Simulation summary

| crystal | space group | case | method | remark | energy of the true interstitial relative to the lowest-energy configuration, in which it occupies a host site [eV] |
|---|---|---|---|---|---|
| TaN (tantalum nitride) | No. 187 | Sn hopping between interstitial positions | r2SCAN meta-GGA | not checked against measurements | 1.96 |
| RuSi | Pm-3m | Ta migration by the interstitial mechanism | optB86b-vdW on r²SCAN geometries | not checked against measurements | 1.96 |